Simulation summary

compound  system  functional  remark  ¹⁷O QCC (C_Q) [MHz]
a-InGaZnO4 cooled at a rate of 270 × 10¹² K/s  O atom (bonded to 1 In, 1 Ga and 2 Zn; 3.09 Å from the defect) at interstitial H (charge -1; as H on metal; nearest metals Ga at 1.6 Å, Zn at 2.3 Å, Zn at 2.5 Å, In at 3.1 Å and Ga at 3.1 Å)  LAK on r2SCAN geometries  such values missed their lab check; a learned potential made the glass; usually not the lowest form at this charge  2.61